Relaxed structures from a DFT study of an O vacancy near the interface of HfO2/SiO2 on Si(001) (model 2)

They can include metastable forms and reference structures, such as a clean host or a free molecule. Learned potentials proposed many of the starting structures, and made any amorphous part.

A periodic cell (H4Hf33O129Si122, charge +2), relaxed in HSE06:
288
Lattice="10.8885 0 0 0 10.8885 0 -0.2638 -0.329 39.0348" pbc="T T T"
O 2.551 7.769 0.084
O 7.903 7.926 0.115
O 2.694 2.427 0.39
Si 8.965 9.123 0.487
Si 1.478 6.637 0.602
Si 3.668 8.927 0.6
Si 1.581 1.29 0.749
Si 7.368 1.592 0.655
Si 6.833 6.799 0.655
Si 8.977 3.371 0.782
Si 3.732 3.61 0.788
Si 10.67 7.904 1.697
Si 5.454 2.436 1.83
Si 7.997 5.167 1.92
Si 10.762 2.396 1.964
Si 5.275 7.908 1.988
Si 2.635 10.527 1.976
Si 8.04 10.662 2.006
Si 2.553 5.142 2.072
Si 4.061 1.058 3.237
Si 9.41 6.539 3.212
Si 1.17 9.191 3.224
Si 6.661 3.822 3.31
Si 6.614 9.322 3.326
Si 9.477 1.022 3.369
Si 1.155 3.797 3.364
Si 3.963 6.518 3.359
Si 2.636 2.423 4.598
Si 8.064 2.445 4.634
Si 2.557 7.887 4.636
Si 8.036 7.907 4.591
Si 5.306 5.139 4.695
Si 10.72 5.204 4.671
Si 10.795 10.541 4.693
Si 5.307 10.645 4.722
Si 1.285 1.06 5.984
Si 6.704 1.112 6.027
Si 3.945 3.782 6.032
Si 9.384 3.815 6.02
Si 1.228 6.532 6.019
Si 6.689 6.536 5.985
Si 9.389 9.223 6.024
Si 3.918 9.253 6.014
Si 10.794 2.439 7.326
Si 5.309 7.884 7.343
Si 5.346 2.46 7.389
Si 2.59 5.171 7.37
Si 8.03 5.181 7.369
Si 10.763 7.879 7.384
Si 2.596 10.613 7.393
Si 8.045 10.618 7.371
Si 3.982 1.085 8.718
Si 9.423 1.101 8.707
Si 1.238 3.804 8.717
Si 3.956 6.536 8.736
Si 9.399 6.523 8.731
Si 6.677 9.236 8.708
Si 1.227 9.251 8.746
Si 6.693 3.837 8.759
Si 2.634 2.464 10.053
Si 8.11 2.493 10.091
Si 5.32 5.192 10.11
Si 10.749 5.154 10.074
Si 2.604 7.907 10.114
Si 8.043 7.888 10.082
Si 5.333 10.602 10.058
Si 10.726 10.598 10.08
Si 1.235 1.097 11.339
Si 6.735 1.076 11.354
Si 1.196 6.523 11.421
Si 3.985 3.803 11.458
Si 9.445 3.849 11.533
Si 6.701 6.543 11.47
Si 9.367 9.244 11.48
Si 3.991 9.28 11.469
Si 5.424 2.404 12.73
Si 2.563 10.681 12.723
Si -0.003 2.437 12.787
Si 2.574 5.182 12.757
Si 5.398 7.949 12.835
Si 10.714 7.851 12.823
Si 8.009 10.653 12.811
Si 8.023 5.202 12.898
Si 9.467 1.096 14.088
Si 3.945 1.161 14.053
Si 3.979 6.541 14.052
Si 1.238 9.269 14.052
Si 6.709 3.716 14.213
Si 1.347 3.773 14.213
Si 9.318 6.606 14.328
Si 6.64 9.393 14.295
Si 4.937 4.812 15.267
Si 2.79 8.09 15.327
Si 3.374 3.034 15.376
Si 10.515 4.857 15.364
Si 10.637 10.452 15.397
Si 8.367 2.573 15.526
Si 4.853 10.458 15.51
Si 8.266 8.385 15.673
O 9.403 3.781 15.875
O 3.846 9.217 15.875
O 9.52 9.385 15.98
H 0.405 0.198 16.574
O 2.067 7.383 16.606
H 5.23 5.163 16.687
O 0.379 5.289 16.726
O 8.081 1.819 16.949
O 3.803 2.634 16.943
O 5.052 0.317 16.962
O 7.576 8.264 17.183
Si 1.164 6.418 17.5
Si 4.655 1.615 17.859
O 0.028 7.329 18.21
Si 7.616 1.397 18.439
O 2.106 5.58 18.533
O 7.595 10.646 18.539
O 6.087 1.989 18.57
Si 7.57 9.036 18.607
O 3.596 1.455 19.112
O 3.853 7.405 19.053
O 4.162 9.934 19.428
O 6.305 8.482 19.5
O 8.846 8.499 19.486
O 8.633 1.978 19.581
Si 10.345 7.867 19.595
Si 3.055 6.144 19.688
Si 4.732 8.499 19.851
Si 3.657 0.33 20.232
O 4.176 5.15 20.258
O 0.547 8.767 20.311
O 10.468 3.762 20.604
O 9.986 6.579 20.581
Si 9.645 2.354 20.819
O 6.781 5.77 20.791
O 2.003 6.525 20.904
O 2.25 -0.124 20.963
O 10.744 1.126 21.024
Si 5.409 5.087 21.294
O 4.212 8.293 21.397
O 4.604 0.726 21.466
O 5.571 3.545 21.713
Hf 8.248 6.729 21.653
Hf 1.982 8.486 21.672
Hf 0.248 5.228 21.798
Si 1.044 0.537 21.93
O 6.98 10.52 21.892
O 8.812 2.422 22.229
O 9.063 8.735 22.381
Si 5.601 0.209 22.591
O 6.787 7.929 22.609
O 0.722 10.003 22.702
O 9.162 5.437 22.765
O 5.063 5.722 22.816
Si 7.604 9.338 22.801
O 1.666 1.578 22.958
O 0.565 7.316 22.984
O 0.022 3.77 23.129
O 2.088 4.995 23.176
O 2.868 8.159 23.496
O 5.96 1.452 23.6
Hf 5.378 3.631 23.643
Hf 4.886 7.779 23.6
O 5.146 9.882 23.569
Hf 9.124 3.389 23.913
Hf 10.451 8.829 23.979
Hf 1.644 3.176 24.158
O 7.196 4.004 24.299
O 7.776 9.901 24.314
O 3.712 2.852 24.41
Hf 1.987 6.537 24.462
O 9.005 7.732 24.967
O 3.819 6.654 25.231
O 8.31 1.949 25.329
O -0.083 2.473 25.275
O 6.161 7.588 25.264
Hf 6.706 0.564 25.361
O 0.657 5.293 25.427
O -0.029 10.279 25.408
O 0.703 7.866 25.636
O 5.257 4.483 25.894
O 9.126 4.55 25.954
O 2.075 3.43 26.192
Hf 9.989 6.395 26.166
Hf 7.594 8.688 26.319
Hf 9.856 0.925 26.352
O 5.889 2.081 26.372
Hf 7.211 3.735 26.424
Hf 3.949 2.858 26.526
O 5.689 10.162 26.464
O 8.24 10.624 26.64
Hf 5.248 6.418 26.733
Hf 0.295 3.8 27.081
Hf 1.078 9.417 27.06
O 3.374 1.104 27.35
O 2.986 9.088 27.415
O 6.907 5.378 27.544
O 9.111 7.777 27.468
O 9.858 2.399 27.762
O 6.396 7.911 27.792
O 0.17 0.115 27.921
O -0.149 5.655 27.929
O 3.883 6.371 28.243
Hf 4.548 10.364 28.163
O 7.445 3.007 28.36
O 3.884 3.624 28.394
O 1.215 2.785 28.63
O 0.834 8.19 28.631
O 6.544 10.298 29.089
Hf 2.941 1.926 29.346
Hf 9.967 7.274 29.327
Hf 2.819 7.816 29.264
O 4.803 1.112 29.385
Hf 6.759 1.465 29.531
Hf 10.62 1.532 29.52
Hf 7.238 4.697 29.547
O 2.622 -0.241 29.598
O 4.514 8.792 29.611
O 8.756 0.86 29.675
O 8.929 5.635 29.844
Hf 6.478 8.31 29.786
Hf 4.184 4.931 29.989
O 5.965 6.212 29.977
O 8.58 8.59 30.098
O 5.76 3.389 30.246
O 2.701 6.167 30.503
O 3.041 3.433 30.844
O 1.482 1.49 30.851
O 10.617 10.559 30.899
O 10.511 3.156 31.037
O -0.204 6.755 31.14
O 2.102 8.474 31.16
Hf 1.65 10.374 31.291
Hf 8.542 10.438 31.254
O 7.137 1.306 31.485
O 7.836 4.081 31.482
Hf 9.706 4.928 31.71
O 6.767 9.375 31.666
Hf 1.467 3.166 32.026
O 4.954 4.877 32.138
Hf 6.193 3.024 32.28
Hf 1.585 6.809 32.279
O 0.824 4.93 32.517
O 5.447 7.514 32.602
O 4.717 1.588 32.663
Si 6.18 8.863 33.09
O 2.551 -0.01 33.193
Si 4.748 6.136 33.159
O 8.9 10.523 33.21
O 3.197 6.43 33.363
Si 4.242 0.411 33.598
O 9.24 5.038 33.631
O 0.646 7.825 33.689
O 5.104 9.956 33.655
O 1.567 2.32 33.804
O 7.399 8.65 34.135
O 6.514 3.435 34.172
Si 2.097 1.018 34.548
O 5.524 5.868 34.528
Si 8.566 9.735 34.584
O 3.655 0.97 35.027
Si 6.293 4.63 35.217
Si 9.173 5.297 35.204
Si 0.012 7.863 35.151
O 9.964 9.183 35.223
O 9.864 6.703 35.547
O 1.064 0.554 35.672
O 1.617 4.99 35.756
O 7.683 5.21 35.783
O 7.889 10.559 35.803
O 9.998 4.24 36.149
O 1.286 7.653 36.214
O 5.337 4.215 36.445
Si 0.575 4.238 36.749
Si 2.004 6.291 36.687
O 9.673 1.065 37.01
Si 0.382 1.171 37.03
O 3.571 6.243 36.978
O 0.882 2.734 37.166
Si 8.428 0.04 37.285
Si 4.637 5.124 37.568
O 1.004 5.532 37.954
O 7.224 0.759 38.1
O 8.973 9.636 38.128
O 0.912 0.362 38.306
H 9.066 3.403 38.417
O 5.772 5.905 38.382
H 3.974 9.158 38.384
O 3.79 4.096 38.45

A periodic cell (H4Hf33O129Si122, charge +1, net moment 1 μB), relaxed in HSE06:
288
Lattice="10.8885 0 0 0 10.8885 0 -0.2638 -0.329 39.0348" pbc="T T T"
O 7.944 7.979 0.232
O 2.717 8.109 0.309
O 2.674 2.599 0.443
Si 9.012 9.163 0.616
Si 7.337 1.602 0.713
Si 1.639 6.933 0.673
Si 6.821 6.883 0.711
Si 8.886 3.435 0.841
Si 3.83 9.217 0.796
Si 1.588 1.473 0.895
Si 3.763 3.737 0.873
Si 10.757 8.031 1.808
Si 5.454 2.522 1.922
Si 10.741 2.572 2.042
Si 7.981 5.259 1.996
Si 2.616 5.339 2.12
Si 5.354 8.043 2.115
Si 2.666 10.729 2.127
Si 8.082 10.744 2.098
Si 9.441 6.648 3.263
Si 1.193 9.349 3.329
Si 4.08 1.222 3.381
Si 9.496 1.156 3.443
Si 6.662 3.924 3.394
Si 1.197 3.978 3.401
Si 6.68 9.434 3.448
Si 4.014 6.651 3.455
Si 2.644 2.593 4.685
Si 8.079 2.563 4.71
Si 10.746 5.333 4.737
Si 2.59 8.023 4.711
Si 8.094 8.012 4.681
Si 5.337 5.264 4.786
Si 10.821 10.692 4.783
Si 5.337 10.761 4.812
Si 1.311 1.206 6.063
Si 6.728 1.232 6.109
Si 3.964 3.925 6.12
Si 9.415 3.934 6.082
Si 1.252 6.664 6.082
Si 6.732 6.652 6.064
Si 9.428 9.349 6.104
Si 3.947 9.373 6.096
Si 10.814 2.566 7.4
Si 2.606 5.307 7.446
Si 8.065 5.296 7.439
Si 5.34 7.999 7.412
Si 8.069 10.734 7.443
Si 5.365 2.583 7.457
Si 10.796 8.004 7.455
Si 2.622 10.741 7.458
Si 4.008 1.203 8.783
Si 9.447 1.217 8.772
Si 1.258 3.929 8.784
Si 6.72 3.954 8.82
Si 9.43 6.641 8.793
Si 3.981 6.659 8.803
Si 1.258 9.373 8.809
Si 6.702 9.352 8.774
Si 2.654 2.58 10.108
Si 8.13 2.606 10.149
Si 10.772 5.272 10.14
Si 8.068 8 10.137
Si 5.352 10.715 10.12
Si 10.748 10.708 10.136
Si 5.342 5.305 10.165
Si 2.63 8.027 10.176
Si 1.259 1.203 11.386
Si 6.756 1.19 11.406
Si 4.005 3.914 11.507
Si 1.222 6.639 11.479
Si 6.724 6.655 11.516
Si 4.012 9.393 11.53
Si 9.391 9.353 11.531
Si 9.466 3.958 11.586
Si 2.579 -0.099 12.779
Si 0.018 2.536 12.826
Si 5.438 2.513 12.775
Si 2.595 5.287 12.806
Si 8.039 5.31 12.941
Si 10.736 7.961 12.876
Si 5.419 8.052 12.88
Si 8.029 10.76 12.853
Si 9.49 1.198 14.125
Si 3.965 1.268 14.099
Si 4.004 6.64 14.097
Si 1.255 9.377 14.11
Si 6.719 3.828 14.249
Si 1.366 3.867 14.247
Si 6.663 9.496 14.327
Si 9.339 6.704 14.365
Si 4.951 4.911 15.322
Si 3.386 3.132 15.429
Si 10.526 4.942 15.388
Si 2.812 8.185 15.364
Si 8.371 2.675 15.54
Si 4.875 10.554 15.539
Si 10.645 10.554 15.45
Si 8.282 8.474 15.691
O 9.409 3.876 15.912
O 3.871 9.311 15.904
O 9.526 9.483 16.016
H 0.4 0.299 16.634
O 2.105 7.463 16.639
H 5.251 5.263 16.739
O 0.424 5.355 16.732
O 8.043 1.897 16.935
O 5.063 0.41 16.988
O 3.802 2.725 16.997
O 7.57 8.324 17.181
Si 1.188 6.492 17.515
Si 4.654 1.693 17.9
O 0.032 7.398 18.187
Si 7.609 1.461 18.43
O 2.116 5.645 18.547
O 7.586 10.712 18.511
O 6.088 2.064 18.605
Si 7.585 9.102 18.604
O 3.594 1.486 19.14
O 3.914 7.418 19.083
O 8.884 8.586 19.443
O 4.154 9.947 19.398
O 8.657 2.034 19.534
O 6.334 8.542 19.505
Si 10.356 7.913 19.588
Si 3.075 6.182 19.707
Si 4.763 8.539 19.87
Si 3.643 0.325 20.225
O 4.167 5.145 20.249
O 0.577 8.784 20.305
O 9.991 6.594 20.531
O 10.497 3.788 20.565
O 6.781 5.801 20.724
Si 9.669 2.386 20.778
O 2.036 6.578 20.919
O 2.24 -0.126 20.953
O -0.141 1.137 20.961
Si 5.43 5.102 21.251
O 4.266 8.367 21.426
O 4.596 0.677 21.467
O 5.607 3.559 21.649
Hf 8.267 6.716 21.628
Hf 1.969 8.52 21.714
O 7.015 10.489 21.728
Hf 0.256 5.248 21.789
Si 1.02 0.543 21.9
O 8.816 2.429 22.167
O 9.115 8.65 22.237
Si 5.707 0.228 22.501
O 6.833 7.955 22.6
O 9.192 5.45 22.744
Si 7.704 9.353 22.664
O 0.684 10.026 22.689
O 5.102 5.742 22.771
O 1.653 1.595 22.902
O 0.584 7.37 22.982
O 0.012 3.761 23.079
O 2.057 5.034 23.128
O 6.084 1.496 23.453
O 2.935 8.197 23.522
Hf 5.424 3.552 23.583
Hf 4.936 7.718 23.583
O 5.41 9.984 23.655
Hf 9.132 3.334 23.888
Hf 10.378 8.861 24.004
Hf 1.642 3.194 24.098
O 8.117 10.015 24.084
O 3.707 2.804 24.279
O 7.221 3.983 24.259
Hf 1.981 6.567 24.455
O 8.976 7.713 24.967
O 3.851 6.54 25.143
Hf 6.7 0.381 25.199
O 8.288 1.857 25.239
O -0.107 2.421 25.196
O 6.18 7.489 25.242
O 0.681 5.249 25.379
O 0.073 10.26 25.402
O 0.675 7.845 25.626
O 5.251 4.33 25.825
O 9.132 4.477 25.903
O 2.07 3.328 26.117
Hf 9.986 6.341 26.118
O 5.867 1.918 26.17
Hf 9.82 0.838 26.26
Hf 3.942 2.684 26.382
Hf 7.205 3.566 26.37
Hf 7.521 8.558 26.4
O 5.736 9.992 26.399
O 8.225 10.492 26.528
Hf 5.227 6.249 26.685
Hf 0.255 3.716 26.994
Hf 1.191 9.429 27.092
O 3.353 0.888 27.153
O 3.071 8.745 27.256
O 6.881 5.203 27.495
O 8.997 7.591 27.462
O 9.755 2.329 27.659
O 6.291 7.74 27.801
O 0.056 0.039 27.876
O -0.163 5.565 27.871
Hf 4.519 10.096 28.074
O 3.855 6.094 28.163
O 7.298 2.784 28.295
O 3.882 3.374 28.276
O 1.136 2.68 28.495
O 0.781 8.087 28.518
Hf 2.846 1.714 29.115
Hf 2.765 7.551 29.147
O 6.457 10.074 29.05
O 2.415 10.328 29.145
O 4.663 0.834 29.343
Hf 9.918 7.154 29.274
Hf 10.475 1.408 29.41
Hf 6.634 1.258 29.527
Hf 7.181 4.483 29.499
O 8.633 0.69 29.638
O 4.419 8.568 29.582
O 8.845 5.503 29.748
Hf 6.391 8.105 29.836
Hf 4.143 4.676 29.915
O 5.907 5.992 29.939
O 8.505 8.417 30.086
O 5.693 3.159 30.221
O 2.667 5.906 30.416
O 1.398 1.253 30.552
O 2.997 3.16 30.7
O 10.437 2.965 30.88
O 10.504 10.396 30.883
O -0.194 6.531 31.005
O 1.988 8.188 30.99
Hf 1.597 10.116 30.986
Hf 8.485 10.277 31.272
O 7.824 3.835 31.368
O 7.03 1.094 31.476
Hf 9.658 4.775 31.55
O 6.706 9.194 31.661
Hf 1.378 2.901 31.814
O 4.929 4.684 32.098
Hf 1.56 6.569 32.198
Hf 6.119 2.833 32.292
O 0.765 4.67 32.415
O 2.826 10.565 32.43
O 5.348 7.373 32.554
O 4.672 1.535 32.831
Si 4.728 5.953 33.114
Si 6.072 8.727 33.093
O 8.81 10.311 33.25
O 9.014 5.281 33.327
O 3.16 6.182 33.31
Si 4.02 0.194 33.4
O 1.317 1.911 33.488
O 0.559 7.558 33.58
O 5.061 9.858 33.656
O 6.508 3.286 34.169
O 7.271 8.467 34.159
O 5.582 5.725 34.453
Si 8.484 9.492 34.609
Si 1.63 0.89 34.676
O 3.205 0.553 34.813
Si 9.21 5.08 34.892
Si 0.009 7.578 35.079
O 10.155 3.748 35.162
Si 6.349 4.508 35.192
O 9.857 8.826 35.2
O 10.027 6.295 35.54
O 7.827 4.938 35.691
O 7.869 10.326 35.873
O 1.043 1.879 35.984
O 1.609 4.717 36.005
Si 0.51 3.588 36.142
O 1.32 7.445 36.07
O 5.447 4.25 36.503
Si 1.921 6.134 36.824
O 9.545 0.988 36.993
O 3.534 6.156 36.969
Si 8.343 -0.073 37.334
Si 0.078 1.528 37.407
O 0.08 3.143 37.648
Si 4.685 5.169 37.586
O 7.169 0.684 38.17
O 1.122 5.943 38.226
O 9.006 9.634 38.234
O 0.814 0.584 38.44
O 5.763 6.042 38.412
H 8.829 3.493 38.463
O 3.945 4.103 38.521
H 4.18 9.498 38.623

A periodic cell (H4Hf33O129Si122), relaxed in HSE06:
288
Lattice="10.8885 0 0 0 10.8885 0 -0.2638 -0.329 39.0348" pbc="T T T"
O 7.946 7.94 0.269
O 2.718 8.094 0.342
O 2.68 2.535 0.415
Si 9.002 9.144 0.608
Si 7.336 1.6 0.691
Si 6.823 6.846 0.732
Si 1.635 6.917 0.668
Si 1.567 1.416 0.829
Si 8.953 3.413 0.775
Si 3.747 3.697 0.814
Si 3.837 9.201 0.803
Si 10.76 8.022 1.801
Si 5.457 2.518 1.897
Si 10.762 2.537 2.019
Si 8.017 5.215 1.963
Si 2.62 5.304 2.091
Si 5.36 8.021 2.122
Si 2.67 10.724 2.118
Si 8.089 10.741 2.087
Si 9.452 6.623 3.245
Si 1.209 9.331 3.318
Si 9.514 1.136 3.431
Si 4.095 1.206 3.363
Si 1.207 3.946 3.382
Si 6.685 3.901 3.37
Si 4.016 6.615 3.438
Si 6.694 9.42 3.439
Si 8.092 2.538 4.697
Si 2.66 2.575 4.67
Si 10.761 5.31 4.717
Si 2.598 7.995 4.696
Si 8.107 7.992 4.665
Si 5.358 5.242 4.764
Si 5.349 10.747 4.8
Si 10.836 10.671 4.771
Si 1.325 1.188 6.049
Si 6.743 6.634 6.049
Si 6.742 1.212 6.098
Si 3.982 3.906 6.103
Si 9.426 3.916 6.065
Si 1.262 6.641 6.07
Si 9.441 9.328 6.09
Si 3.958 9.352 6.077
Si 10.827 2.548 7.386
Si 5.378 2.564 7.446
Si 2.622 5.287 7.43
Si 8.078 5.279 7.423
Si 5.352 7.982 7.397
Si 10.808 7.983 7.443
Si 2.635 10.721 7.444
Si 8.083 10.714 7.431
Si 4.02 1.185 8.77
Si 9.46 1.2 8.758
Si 1.272 3.912 8.769
Si 6.732 3.938 8.807
Si 3.993 6.643 8.79
Si 9.441 6.623 8.782
Si 6.713 9.334 8.762
Si 1.27 9.354 8.796
Si 2.666 2.562 10.096
Si 8.143 2.589 10.135
Si 10.785 5.255 10.127
Si 8.079 7.983 10.127
Si 5.365 10.698 10.108
Si 10.761 10.692 10.124
Si 5.355 5.289 10.153
Si 2.642 8.011 10.164
Si 1.271 1.187 11.375
Si 6.768 1.175 11.394
Si 4.018 3.899 11.495
Si 1.233 6.624 11.467
Si 6.735 6.64 11.508
Si 9.402 9.338 11.52
Si 4.024 9.377 11.519
Si 9.478 3.943 11.574
Si 0.03 2.521 12.815
Si 5.45 2.498 12.764
Si 2.607 5.273 12.794
Si 8.041 10.746 12.842
Si 2.591 10.775 12.767
Si 8.053 5.296 12.93
Si 10.748 7.946 12.865
Si 5.429 8.037 12.873
Si 9.5 1.186 14.116
Si 3.976 1.254 14.088
Si 4.012 6.627 14.091
Si 1.267 9.364 14.098
Si 6.731 3.816 14.238
Si 1.377 3.853 14.235
Si 6.672 9.484 14.317
Si 9.351 6.692 14.358
Si 4.962 4.896 15.312
Si 3.395 3.118 15.418
Si 10.542 4.931 15.38
Si 2.819 8.173 15.36
Si 10.656 10.541 15.438
Si 8.383 2.666 15.531
Si 4.884 10.543 15.532
Si 8.29 8.464 15.683
O 9.424 3.865 15.903
O 3.881 9.299 15.896
O 9.537 9.47 16.005
H 0.412 0.284 16.622
O 2.104 7.461 16.635
H 5.262 5.245 16.729
O 0.448 5.34 16.72
O 8.053 1.892 16.927
O 5.067 0.402 16.979
O 3.805 2.713 16.986
O 7.573 8.321 17.169
Si 1.197 6.481 17.515
Si 4.66 1.685 17.893
O 0.034 7.371 18.189
Si 7.617 1.459 18.424
O 2.135 5.641 18.54
O 7.586 10.711 18.497
O 6.095 2.062 18.591
Si 7.591 9.101 18.594
O 3.603 1.485 19.136
O 3.915 7.429 19.076
O 8.903 8.602 19.415
O 4.172 9.954 19.395
O 8.662 2.034 19.527
O 6.342 8.535 19.492
Si 10.359 7.907 19.586
Si 3.084 6.19 19.706
Si 4.772 8.542 19.869
Si 3.647 0.325 20.225
O 4.183 5.162 20.249
O 0.587 8.778 20.29
O 10.493 3.804 20.549
O 9.982 6.596 20.534
O 6.793 5.805 20.737
Si 9.67 2.401 20.776
O 2.238 -0.124 20.938
O 2.039 6.58 20.912
O -0.138 1.152 20.96
Si 5.438 5.113 21.262
O 4.277 8.37 21.423
O 4.593 0.676 21.471
O 5.604 3.568 21.651
Hf 8.276 6.711 21.66
Hf 1.965 8.522 21.72
O 7.009 10.476 21.694
Hf 0.265 5.251 21.794
Si 1.024 0.548 21.895
O 8.81 2.45 22.157
O 9.126 8.639 22.211
Si 5.72 0.226 22.49
O 6.85 7.965 22.619
Si 7.728 9.364 22.641
O 0.682 10.03 22.677
O 9.218 5.451 22.769
O 5.111 5.756 22.776
O 1.672 1.592 22.893
O 0.027 3.738 23.048
O 0.589 7.381 22.977
O 2.055 5.044 23.121
O 6.111 1.496 23.428
O 2.946 8.204 23.519
Hf 5.439 3.534 23.588
Hf 4.947 7.718 23.598
O 5.439 9.992 23.658
Hf 9.148 3.343 23.89
Hf 10.373 8.879 24.02
O 8.185 10.073 24.022
Hf 1.654 3.198 24.087
O 7.233 3.989 24.249
O 3.713 2.794 24.264
Hf 1.977 6.578 24.459
O 8.969 7.744 24.984
O 3.849 6.542 25.141
Hf 6.725 0.377 25.184
O 8.3 1.862 25.228
O -0.095 2.426 25.179
O 6.179 7.494 25.261
O 0.669 5.257 25.359
O 0.106 10.27 25.397
O 0.671 7.85 25.619
O 5.251 4.331 25.816
O 9.133 4.489 25.893
O 5.873 1.923 26.122
O 2.083 3.35 26.097
Hf 9.986 6.357 26.128
Hf 9.834 0.84 26.244
Hf 3.945 2.675 26.372
Hf 7.208 3.576 26.365
O 5.752 10.002 26.396
Hf 7.497 8.554 26.451
O 8.242 10.479 26.495
Hf 5.208 6.246 26.704
Hf 0.259 3.725 26.982
O 3.348 0.878 27.132
Hf 1.22 9.442 27.118
O 3.091 8.716 27.244
O 6.878 5.215 27.484
O 8.977 7.574 27.486
O 9.749 2.335 27.633
O 6.247 7.748 27.826
O 0.052 0.045 27.862
O -0.155 5.564 27.862
Hf 4.527 10.068 28.078
O 3.841 6.083 28.176
O 7.285 2.788 28.279
O 3.887 3.365 28.261
O 1.137 2.68 28.46
O 0.77 8.076 28.502
O 6.455 10.062 29.045
Hf 2.845 1.712 29.091
O 2.391 10.268 29.109
Hf 2.751 7.552 29.171
O 4.656 0.819 29.323
Hf 9.912 7.157 29.305
Hf 10.46 1.403 29.389
Hf 6.627 1.259 29.522
Hf 7.184 4.491 29.496
O 8.617 0.684 29.598
O 4.406 8.565 29.605
O 8.857 5.497 29.741
Hf 4.133 4.662 29.927
O 5.914 5.997 29.939
Hf 6.371 8.103 29.887
O 8.49 8.402 30.114
O 5.693 3.164 30.206
O 2.679 5.912 30.437
O 1.391 1.23 30.475
O 2.978 3.143 30.681
O 10.424 2.949 30.855
O 10.487 10.409 30.862
O -0.186 6.506 31.018
O 1.936 8.175 30.995
Hf 1.588 10.116 30.997
Hf 8.478 10.3 31.279
O 7.825 3.849 31.356
O 7.054 1.115 31.461
Hf 9.67 4.763 31.565
O 6.68 9.249 31.663
Hf 1.343 2.831 31.802
O 4.942 4.711 32.079
Hf 1.571 6.545 32.233
Hf 6.126 2.853 32.286
O 2.923 10.536 32.32
O 0.799 4.624 32.417
O 5.342 7.427 32.533
O 4.667 1.573 32.728
Si 4.766 5.985 33.102
Si 6.04 8.796 33.103
O 8.796 10.325 33.241
O 1.157 1.597 33.286
O 9.057 5.246 33.344
O 3.199 6.2 33.32
Si 3.993 0.265 33.364
O 0.573 7.528 33.607
O 5.049 9.936 33.68
O 6.479 3.279 34.166
O 7.239 8.513 34.161
O 5.69 5.758 34.398
Si 8.473 9.515 34.61
O 3.181 0.754 34.706
Si 1.718 1.476 34.809
Si 9.308 5.015 34.914
O 10.309 3.743 35.108
Si -0.002 7.585 35.103
Si 6.397 4.521 35.176
O 9.829 8.819 35.178
O 10.02 6.3 35.554
O 7.898 4.837 35.684
O 0.796 0.549 35.804
Si 0.876 3.453 35.802
O 1.673 4.842 35.932
O 7.875 10.367 35.866
O 1.294 7.512 36.117
O 5.446 4.324 36.464
Si 1.912 6.177 36.824
O 3.532 6.226 37.03
O 9.46 1.034 37.201
Si 0.169 1.155 37.18
O 0.544 2.739 37.242
Si 8.299 -0.072 37.356
Si 4.668 5.191 37.576
O 7.068 0.618 38.184
O 1.114 5.939 38.228
O 8.936 9.579 38.21
H 9.051 3.487 38.429
O 5.758 6.013 38.442
O 0.782 0.406 38.472
O 3.94 4.074 38.472
H 4.194 9.467 38.627
